Calculated properties

DFT-r2SCAN predicts that MgYCuZn [F-43m] has an atomic volume of 18.8 Å3/atom.